Computed values

[phonons at Γ and the response to a field (r2SCAN+rVV10)] CdBr (P63/mmc), temperature: 600, bands: hse06, carriers: holes, doping: 19: static relative permittivity supplied to AMSET = 7.8, effective POP energy = 18 meV
[r2SCAN, without spin-orbit coupling, averaged at 300 K, over all directions] YCrS3 (Pnma): direction-averaged hole mass = 2.94 m0